First-principles data

Calculations on rhombohedral In2GeS (space group R-3m) (in the unit cell of In2SiS) with DFT (PBEsol) yield a lowest optical phonon at the zone centre (negative if imaginary) of 90.97 cm⁻¹.